Computed values

| crystal | space group | case | method | remark | surface energy [J/m²] |
|---|---|---|---|---|---|
| Nb3Cu2 | I4/mmm | (110) face | DFT (r2SCAN) | - | 2.07 |
| LiRu3Al4 | Pmmm | (011) surface | DFT-LDA | - | 2.17 |
| alpha-strontium aluminate | - | (10-2) face | DFT (r2SCAN) | - | 1.45 |
| Ba2CdAs2 | Cmc21 | (010) surface | r²SCAN+rVV10 | - | 0.76 |
| Ce2ZrO6 | P-3m1 | (01-13) face | DFT (r2SCAN) | - | 0.97 |
| Ti16C5N3 | Cm | (11-1) face | DFT (r2SCAN) | - | 2.30 |
| La2Rh3Ge | R-3m | (10-11) face | DFT (r2SCAN) | - | 1.21 |
| NbAu2 | P6/mmm | (10-11) face | DFT (r2SCAN) | - | 1.67 |
| Zr2CoCuSn2 | I-42d | (101) surface, no spin | DFT (r2SCAN) | - | 1.93 |
| Re2Fe3Al4 | C2/m | (20-1) surface | DFT (r2SCAN) | - | 2.04 |
| Mg2HfIn3 | Cmmm | (151) surface | DFT (r2SCAN) | - | 0.88 |
| Zn2Ni3SnO8 | C2/m | (11-1) face | DFT (r2SCAN) | - | 1.23 |
| CuSnPSe | R3m | (0001) face | RPBE | - | 0.21 |
| ScNbRu2 | Fm-3m | (211) face | DFT (r2SCAN) | - | 2.66 |
| Sc5Zr3N8 | R-3m | (01-12) face | r²SCAN+rVV10 | - | 1.76 |
| sodium hydrogen sulfide | P21/m | (111) face | r²SCAN+rVV10 | - | 0.31 |
| NdPt | Pnma | (102) surface | DFT (r2SCAN) | - | 1.12 |
| Pd13Si2 | P-1 | (131) face | DFT (r2SCAN) | - | 1.51 |
| HgBeSe2 | I-42d | (103) surface | r²SCAN+rVV10 | - | 0.60 |
| BaBr4 | P-1 | (011) face | r²SCAN+rVV10 | - | 0.24 |
| PrPt5 | P6/mmm | (30-31) surface | DFT (r2SCAN) | - | 1.71 |
| one-dimensional long-period superstructure PdCu3 | P4/mmm | (107) face | DFT (r2SCAN) | - | 1.81 |
| V3GaC2 | P63/mmc | (0001) surface | DFT (r2SCAN) | - | 2.40 |
| Pt5B2 | C2/c | (110) face | r²SCAN+rVV10 | - | 1.99 |
| Zr4GaC2 | Cmcm | (130) face | DFT (PBEsol) | - | 1.90 |
| CsBe4(BO3)3 | Pnma | (011) face | DFT (r2SCAN) | - | 0.83 |
| Ti4VAl2CN2 | R3m | (0001) face | DFT (r2SCAN) | - | 2.46 |
| MgSnAsP | Cc | (010) face | DFT (r2SCAN) | - | 0.71 |
| NiOs | P4/mmm | (102) face, nonmagnetic calculation | DFT (r2SCAN) | - | 2.70 |
| ordered CdSe0.8S0.2 | R3m | (11-20) face | DFT (r2SCAN) | - | 0.37 |
| Sc3Pd2In3 | P-62m | (30-31) surface | DFT (r2SCAN) | - | 1.34 |
| CdGa4As4S | R3m | (11-26) face | r²SCAN+rVV10 | may be polar | 1.03 |